First-principles data

1. Ca4RhN (space group C2/c): DFT-r2SCAN formation energy from the elements -0.5 eV per atom
2. Au6Bi5 (space group Cmmm): DFT-r2SCAN formation energy from the elements 0.0 eV per atom